Relaxed structures from a DFT study of the etch step (*Si)2(*SiCl)SiCl + Cl2(g) → (*Si)2SiCl2 + *SiCl2 (Cl2 breaking the Si-Si dimer bond; biaxially strained by +2%) on Si(100)-(2×1), with one Cl on each dimer atom

They can include metastable forms, forms that only their symmetry keeps from distorting, and reference structures, such as a clean host or a free molecule. Many lattices were held, and may come from another functional. Learned potentials proposed many of the starting structures, and made any amorphous part.

A slab (10 Cl, 16 H and 56 Si atoms), relaxed in r2SCAN+rVV10 with the first 32 atoms held:
82
Lattice="11.089 0 0 0 11.089 0 0 0 27.5" pbc="T T F"
H 0.821 0.821 6.004
H 6.364 0.82 6
H 1.951 1.951 6.004
H 7.497 1.952 6
H 3.594 3.594 6.004
H 9.137 3.592 6
H 4.723 4.723 6.004
H 10.269 4.724 6
H 0.82 6.364 6
H 6.366 6.366 6.004
H 1.952 7.497 6
H 7.495 7.495 6.004
H 3.592 9.137 6
H 9.138 9.138 6.004
H 4.724 10.269 6
H 10.268 10.268 6.004
Si 0 0 6.927
Si 5.545 0 6.927
Si 2.772 2.772 6.927
Si 8.317 2.772 6.927
Si 0 5.545 6.927
Si 5.545 5.545 6.927
Si 2.772 8.317 6.927
Si 8.317 8.317 6.927
Si 4.158 1.386 8.286
Si 9.703 1.386 8.286
Si 1.386 4.158 8.286
Si 6.931 4.158 8.286
Si 4.158 6.931 8.286
Si 9.703 6.931 8.286
Si 1.386 9.703 8.286
Si 6.931 9.703 8.286
Si 8.294 0.023 9.618
Si 5.568 2.749 9.617
Si 11.066 2.795 9.618
Si 8.34 5.522 9.617
Si 2.75 5.567 9.617
Si 0.022 8.295 9.618
Si 5.521 8.341 9.617
Si 2.794 11.067 9.617
Si 1.386 1.386 10.867
Si 4.158 4.157 10.865
Si 6.93 6.931 10.863
Si 9.702 9.703 10.868
Si 6.93 1.386 11.038
Si 9.703 4.159 11.038
Si 1.386 6.931 11.038
Si 4.157 9.704 11.037
Si 0 0 12.162
Si 2.774 2.771 12.163
Si 5.546 5.543 12.156
Si 8.314 8.316 12.161
Si 5.543 0 12.418
Si 8.316 2.773 12.418
Si 0.001 5.544 12.418
Si 2.773 8.317 12.419
Si 9.775 1.308 13.633
Si 4.085 1.464 13.641
Si 1.464 4.084 13.635
Si 6.853 4.235 13.632
Si 4.235 6.85 13.629
Si 9.627 7.007 13.632
Si 7.003 9.626 13.634
Si 1.311 9.78 13.636
Si 2.247 0.528 14.821
Si 0.523 2.246 14.813
Si 5.022 3.302 14.824
Si 3.298 5.022 14.821
Si 7.793 6.069 14.816
Si 6.069 7.787 14.815
Si 10.562 8.843 14.816
Si 8.839 10.562 14.818
Cl 2.72 0.048 16.77
Cl 0.022 2.721 16.755
Cl 5.533 2.829 16.76
Cl 2.814 5.537 16.753
Cl 8.283 5.587 16.758
Cl 5.579 8.265 16.757
Cl 11.047 8.356 16.757
Cl 8.348 11.044 16.758
Cl 2.734 2.739 19.122
Cl 3.912 4.076 20.005

A slab (10 Cl, 16 H and 56 Si atoms), relaxed in r2SCAN+rVV10 with the first 32 atoms held:
82
Lattice="11.089 0 0 0 11.089 0 0 0 27.5" pbc="T T F"
H 0.821 0.821 6.004
H 6.364 0.82 6
H 1.951 1.951 6.004
H 7.497 1.952 6
H 3.594 3.594 6.004
H 9.137 3.592 6
H 4.723 4.723 6.004
H 10.269 4.724 6
H 0.82 6.364 6
H 6.366 6.366 6.004
H 1.952 7.497 6
H 7.495 7.495 6.004
H 3.592 9.137 6
H 9.138 9.138 6.004
H 4.724 10.269 6
H 10.268 10.268 6.004
Si 0 0 6.927
Si 5.545 0 6.927
Si 2.772 2.772 6.927
Si 8.317 2.772 6.927
Si 0 5.545 6.927
Si 5.545 5.545 6.927
Si 2.772 8.317 6.927
Si 8.317 8.317 6.927
Si 4.158 1.386 8.286
Si 9.703 1.386 8.286
Si 1.386 4.158 8.286
Si 6.931 4.158 8.286
Si 4.158 6.931 8.286
Si 9.703 6.931 8.286
Si 1.386 9.703 8.286
Si 6.931 9.703 8.286
Si 8.293 0.02 9.615
Si 5.559 2.745 9.617
Si 0.006 2.779 9.601
Si 8.313 5.536 9.6
Si 2.76 5.57 9.618
Si 0.026 8.296 9.614
Si 5.52 8.342 9.641
Si 2.798 11.063 9.64
Si 1.401 1.39 10.905
Si 4.162 4.158 10.875
Si 9.704 4.159 10.936
Si 6.92 6.926 10.903
Si 9.705 9.703 10.861
Si 6.91 1.368 11.03
Si 1.408 6.948 11.03
Si 4.157 9.702 11.087
Si 2.751 2.84 12.206
Si 5.576 5.473 12.206
Si 8.294 8.359 12.17
Si 0.027 11.046 12.171
Si 8.393 2.731 12.298
Si 11.017 5.584 12.298
Si 5.507 0.047 12.486
Si 2.807 8.27 12.487
Si 1.258 4.111 13.547
Si 9.743 1.249 13.582
Si 7.066 4.202 13.554
Si 9.666 7.066 13.581
Si 4.059 1.602 13.724
Si 4.265 6.714 13.716
Si 6.962 9.618 13.688
Si 1.358 9.789 13.693
Si 0.396 2.252 14.782
Si 7.926 6.064 14.786
Si 10.571 8.872 14.828
Si 8.839 10.53 14.829
Si 2.208 0.611 14.866
Si 5.648 2.976 14.948
Si 2.682 5.333 14.937
Si 6.113 7.708 14.862
Cl 6.377 1.429 16.06
Cl 1.953 6.869 16.064
Cl 2.738 3.808 16.379
Cl 5.599 4.48 16.411
Cl 10.756 2.676 16.662
Cl 8.662 5.642 16.663
Cl 2.627 0.151 16.832
Cl 5.688 8.18 16.823
Cl 10.76 8.552 16.856
Cl 8.655 10.84 16.86

A slab (10 Cl, 16 H and 56 Si atoms), relaxed in r2SCAN+rVV10 with the first 32 atoms held:
82
Lattice="11.089 0 0 0 11.089 0 0 0 27.5" pbc="T T F"
H 0.821 0.821 6.004
H 6.364 0.82 6
H 1.951 1.951 6.004
H 7.497 1.952 6
H 3.594 3.594 6.004
H 9.137 3.592 6
H 4.723 4.723 6.004
H 10.269 4.724 6
H 0.82 6.364 6
H 6.366 6.366 6.004
H 1.952 7.497 6
H 7.495 7.495 6.004
H 3.592 9.137 6
H 9.138 9.138 6.004
H 4.724 10.269 6
H 10.268 10.268 6.004
Si 0 0 6.927
Si 5.545 0 6.927
Si 2.772 2.772 6.927
Si 8.317 2.772 6.927
Si 0 5.545 6.927
Si 5.545 5.545 6.927
Si 2.772 8.317 6.927
Si 8.317 8.317 6.927
Si 4.158 1.386 8.286
Si 9.703 1.386 8.286
Si 1.386 4.158 8.286
Si 6.931 4.158 8.286
Si 4.158 6.931 8.286
Si 9.703 6.931 8.286
Si 1.386 9.703 8.286
Si 6.931 9.703 8.286
Si 8.294 0.023 9.618
Si 5.567 2.749 9.619
Si 11.066 2.795 9.619
Si 8.34 5.521 9.618
Si 2.75 5.566 9.618
Si 0.023 8.293 9.619
Si 5.522 8.339 9.618
Si 2.795 11.066 9.618
Si 1.385 1.385 10.868
Si 4.158 4.157 10.87
Si 6.93 6.928 10.867
Si 9.7 9.701 10.867
Si 6.931 1.386 11.041
Si 9.702 4.157 11.041
Si 1.386 6.928 11.04
Si 4.159 9.703 11.039
Si 2.77 2.77 12.165
Si 5.546 5.542 12.164
Si 8.314 8.315 12.163
Si 11.086 11.087 12.161
Si 5.544 0.001 12.421
Si 8.316 2.772 12.424
Si -0.001 5.543 12.421
Si 2.773 8.316 12.418
Si 9.78 1.307 13.639
Si 4.082 1.463 13.64
Si 1.462 4.082 13.641
Si 6.852 4.233 13.644
Si 4.237 6.855 13.634
Si 9.625 7.006 13.637
Si 7.005 9.626 13.638
Si 1.306 9.776 13.631
Si 2.252 0.511 14.821
Si 0.531 2.239 14.824
Si 5.014 3.299 14.832
Si 3.296 5.026 14.821
Si 7.791 6.069 14.824
Si 6.069 7.791 14.825
Si 10.562 8.841 14.821
Si 8.841 10.561 14.823
Cl 2.8 5.544 16.749
Cl 2.75 11.06 16.742
Cl 0.008 2.726 16.765
Cl 5.48 2.815 16.777
Cl 8.279 5.583 16.764
Cl 5.585 8.273 16.767
Cl 11.043 8.355 16.763
Cl 8.349 11.045 16.763
Cl 2.326 2.725 19.003
Cl 3.877 2.509 20.235

A slab (10 Cl, 16 H and 56 Si atoms), relaxed in r2SCAN+rVV10 with the first 32 atoms held:
82
Lattice="11.089 0 0 0 11.089 0 0 0 27.5" pbc="T T F"
H 0.821 0.821 6.004
H 6.364 0.82 6
H 1.951 1.951 6.004
H 7.497 1.952 6
H 3.594 3.594 6.004
H 9.137 3.592 6
H 4.723 4.723 6.004
H 10.269 4.724 6
H 0.82 6.364 6
H 6.366 6.366 6.004
H 1.952 7.497 6
H 7.495 7.495 6.004
H 3.592 9.137 6
H 9.138 9.138 6.004
H 4.724 10.269 6
H 10.268 10.268 6.004
Si 0 0 6.927
Si 5.545 0 6.927
Si 2.772 2.772 6.927
Si 8.317 2.772 6.927
Si 0 5.545 6.927
Si 5.545 5.545 6.927
Si 2.772 8.317 6.927
Si 8.317 8.317 6.927
Si 4.158 1.386 8.286
Si 9.703 1.386 8.286
Si 1.386 4.158 8.286
Si 6.931 4.158 8.286
Si 4.158 6.931 8.286
Si 9.703 6.931 8.286
Si 1.386 9.703 8.286
Si 6.931 9.703 8.286
Si 8.294 0.023 9.618
Si 5.566 2.75 9.619
Si 11.067 2.795 9.618
Si 8.339 5.522 9.619
Si 2.75 5.567 9.619
Si 0.023 8.293 9.618
Si 5.521 8.34 9.618
Si 2.795 11.066 9.619
Si 1.386 1.386 10.868
Si 4.157 4.157 10.87
Si 6.929 6.931 10.866
Si 9.702 9.7 10.866
Si 6.929 1.386 11.039
Si 9.705 4.158 11.039
Si 1.387 6.931 11.041
Si 4.158 9.702 11.041
Si 2.771 2.771 12.167
Si 5.543 5.547 12.163
Si 8.316 8.315 12.162
Si 11.088 11.087 12.159
Si 8.317 2.772 12.417
Si 0.002 5.544 12.421
Si 2.774 8.315 12.425
Si 5.544 11.088 12.421
Si 9.777 1.306 13.631
Si 4.084 1.462 13.641
Si 1.464 4.082 13.643
Si 6.858 4.238 13.63
Si 4.234 6.851 13.645
Si 9.628 7.007 13.636
Si 7.006 9.625 13.638
Si 1.308 9.78 13.636
Si 2.241 0.529 14.82
Si 0.516 2.248 14.82
Si 5.032 3.295 14.819
Si 3.303 5.011 14.833
Si 7.793 6.07 14.822
Si 6.072 7.79 14.825
Si 10.561 8.843 14.821
Si 8.84 10.564 14.821
Cl 11.078 2.729 16.748
Cl 5.562 2.802 16.744
Cl 2.724 0.004 16.762
Cl 2.824 5.475 16.78
Cl 8.279 5.585 16.762
Cl 5.59 8.273 16.768
Cl 11.045 8.359 16.763
Cl 8.356 11.045 16.763
Cl 2.778 2.279 19.001
Cl 2.916 3.816 20.263

A slab (10 Cl, 16 H and 56 Si atoms), relaxed in r2SCAN+rVV10 with the first 32 atoms held:
82
Lattice="11.089 0 0 0 11.089 0 0 0 27.5" pbc="T T F"
H 0.821 0.821 6.004
H 6.364 0.82 6
H 1.951 1.951 6.004
H 7.497 1.952 6
H 3.594 3.594 6.004
H 9.137 3.592 6
H 4.723 4.723 6.004
H 10.269 4.724 6
H 0.82 6.364 6
H 6.366 6.366 6.004
H 1.952 7.497 6
H 7.495 7.495 6.004
H 3.592 9.137 6
H 9.138 9.138 6.004
H 4.724 10.269 6
H 10.268 10.268 6.004
Si 0 0 6.927
Si 5.544 0 6.927
Si 2.772 2.772 6.927
Si 8.317 2.772 6.927
Si 0 5.544 6.927
Si 5.544 5.544 6.927
Si 2.772 8.317 6.927
Si 8.317 8.317 6.927
Si 4.158 1.386 8.286
Si 9.703 1.386 8.286
Si 1.386 4.158 8.286
Si 6.931 4.158 8.286
Si 4.158 6.931 8.286
Si 9.703 6.931 8.286
Si 1.386 9.703 8.286
Si 6.931 9.703 8.286
Si 8.293 0.021 9.615
Si 5.559 2.745 9.619
Si 0.004 2.78 9.602
Si 8.312 5.538 9.601
Si 2.759 5.572 9.619
Si 0.025 8.296 9.614
Si 5.519 8.341 9.641
Si 2.798 11.063 9.64
Si 1.4 1.39 10.903
Si 4.161 4.159 10.878
Si 9.703 4.161 10.937
Si 6.917 6.925 10.908
Si 9.703 9.702 10.861
Si 6.91 1.368 11.032
Si 1.408 6.95 11.032
Si 4.158 9.702 11.087
Si 2.745 2.844 12.207
Si 5.575 5.47 12.217
Si 8.291 8.361 12.172
Si 0.028 11.045 12.169
Si 8.391 2.736 12.299
Si 11.016 5.585 12.301
Si 5.509 0.046 12.487
Si 2.808 8.272 12.489
Si 9.748 1.255 13.574
Si 1.26 4.118 13.555
Si 7.061 4.194 13.568
Si 9.661 7.065 13.581
Si 4.05 1.599 13.719
Si 4.267 6.72 13.725
Si 6.964 9.622 13.696
Si 1.353 9.787 13.696
Si 0.395 2.258 14.785
Si 7.925 6.06 14.791
Si 10.561 8.872 14.831
Si 8.843 10.546 14.827
Si 2.202 0.609 14.866
Si 2.677 5.354 14.949
Si 6.117 7.71 14.87
Si 5.635 2.961 14.957
Cl 1.95 6.914 16.05
Cl 6.308 1.395 16.084
Cl 2.722 3.861 16.418
Cl 5.6 4.466 16.415
Cl 10.756 2.693 16.661
Cl 8.66 5.637 16.668
Cl 2.619 0.143 16.83
Cl 5.702 8.181 16.834
Cl 10.713 8.534 16.86
Cl 8.695 10.909 16.851

A slab (10 Cl, 16 H and 56 Si atoms), relaxed in r2SCAN+rVV10 with the first 32 atoms held:
82
Lattice="11.089 0 0 0 11.089 0 0 0 27.5" pbc="T T F"
H 0.821 0.821 6.004
H 6.364 0.82 6
H 1.951 1.951 6.004
H 7.497 1.952 6
H 3.594 3.594 6.004
H 9.137 3.592 6
H 4.723 4.723 6.004
H 10.269 4.724 6
H 0.82 6.364 6
H 6.366 6.366 6.004
H 1.952 7.497 6
H 7.495 7.495 6.004
H 3.592 9.137 6
H 9.138 9.138 6.004
H 4.724 10.269 6
H 10.268 10.268 6.004
Si 0 0 6.927
Si 5.545 0 6.927
Si 2.772 2.772 6.927
Si 8.317 2.772 6.927
Si 0 5.545 6.927
Si 5.545 5.545 6.927
Si 2.772 8.317 6.927
Si 8.317 8.317 6.927
Si 4.158 1.386 8.286
Si 9.703 1.386 8.286
Si 1.386 4.158 8.286
Si 6.931 4.158 8.286
Si 4.158 6.931 8.286
Si 9.703 6.931 8.286
Si 1.386 9.703 8.286
Si 6.931 9.703 8.286
Si 2.78 0.005 9.602
Si 8.297 0.024 9.614
Si 5.572 2.758 9.618
Si 11.064 2.798 9.641
Si 8.342 5.519 9.64
Si 2.746 5.559 9.618
Si 0.021 8.292 9.613
Si 5.536 8.313 9.601
Si 1.39 1.4 10.906
Si 4.16 4.159 10.877
Si 6.928 6.918 10.903
Si 4.158 9.704 10.937
Si 9.704 9.703 10.859
Si 6.949 1.408 11.03
Si 1.369 6.911 11.03
Si 9.703 4.159 11.087
Si 11.047 0.024 12.17
Si 2.844 2.745 12.21
Si 5.477 5.572 12.208
Si 8.361 8.291 12.168
Si 2.734 8.391 12.301
Si 5.585 11.016 12.299
Si 8.271 2.808 12.486
Si 0.047 5.51 12.486
Si 4.115 1.255 13.555
Si 4.208 7.063 13.552
Si 1.251 9.743 13.583
Si 7.069 9.663 13.579
Si 9.789 1.356 13.69
Si 1.601 4.057 13.721
Si 6.718 4.262 13.721
Si 9.619 6.962 13.691
Si 2.253 0.395 14.788
Si 6.067 7.925 14.786
Si 10.533 8.84 14.83
Si 8.872 10.57 14.829
Si 0.608 2.207 14.863
Si 5.34 2.677 14.947
Si 2.981 5.643 14.944
Si 7.711 6.112 14.865
Cl 6.88 1.959 16.077
Cl 1.439 6.386 16.057
Cl 3.819 2.728 16.394
Cl 4.489 5.589 16.401
Cl 5.637 8.664 16.66
Cl 2.674 10.749 16.665
Cl 0.137 2.629 16.825
Cl 8.182 5.691 16.827
Cl 10.852 8.664 16.86
Cl 8.545 10.747 16.857

A slab (10 Cl, 16 H and 56 Si atoms), relaxed in r2SCAN+rVV10 with the first 32 atoms held:
82
Lattice="11.089 0 0 0 11.089 0 0 0 27.5" pbc="T T F"
H 0.821 0.821 6.004
H 6.364 0.82 6
H 1.951 1.951 6.004
H 7.497 1.952 6
H 3.594 3.594 6.004
H 9.137 3.592 6
H 4.723 4.723 6.004
H 10.269 4.724 6
H 0.82 6.364 6
H 6.366 6.366 6.004
H 1.952 7.497 6
H 7.495 7.495 6.004
H 3.592 9.137 6
H 9.138 9.138 6.004
H 4.724 10.269 6
H 10.268 10.268 6.004
Si 0 0 6.927
Si 5.545 0 6.927
Si 2.772 2.772 6.927
Si 8.317 2.772 6.927
Si 0 5.545 6.927
Si 5.545 5.545 6.927
Si 2.772 8.317 6.927
Si 8.317 8.317 6.927
Si 4.158 1.386 8.286
Si 9.703 1.386 8.286
Si 1.386 4.158 8.286
Si 6.931 4.158 8.286
Si 4.158 6.931 8.286
Si 9.703 6.931 8.286
Si 1.386 9.703 8.286
Si 6.931 9.703 8.286
Si 8.301 0.015 9.614
Si 5.567 2.749 9.623
Si 11.077 2.795 9.601
Si 8.331 5.528 9.625
Si 2.744 5.573 9.622
Si 0.027 8.29 9.634
Si 5.521 8.328 9.602
Si 2.788 11.075 9.626
Si 1.381 1.41 10.884
Si 4.153 4.164 10.869
Si 6.905 6.934 10.884
Si 9.7 9.704 10.881
Si 6.94 1.375 11.029
Si 9.737 4.165 11.006
Si 4.15 9.669 11.008
Si 1.393 6.923 11.065
Si 11.074 0.03 12.173
Si 2.776 2.804 12.19
Si 5.517 5.536 12.193
Si 8.283 8.332 12.172
Si 8.376 2.768 12.361
Si 11.087 5.529 12.442
Si 2.787 8.317 12.444
Si 5.546 11.031 12.364
Si 4.061 1.373 13.537
Si 6.949 4.248 13.538
Si 9.603 7.033 13.622
Si 1.281 9.8 13.628
Si 9.766 1.319 13.67
Si 1.463 4.052 13.715
Si 4.264 6.848 13.717
Si 6.993 9.638 13.673
Si 5.545 2.77 14.675
Si 2.254 0.502 14.826
Si 7.816 6.058 14.826
Cl 1.33 6.997 14.847
Si 10.488 8.909 14.826
Si 0.526 2.21 14.864
Si 6.105 7.785 14.866
Si 8.819 10.585 14.866
Si 2.785 5.526 15.107
Cl 6.674 1.612 15.91
Cl 4.502 3.841 16.116
Cl 2.836 0.022 16.742
Cl 8.298 5.476 16.741
Cl 0.068 2.687 16.815
Cl 5.627 8.241 16.818
Cl 10.811 8.558 16.844
Cl 8.615 10.808 16.914
Cl 2.599 5.683 17.182
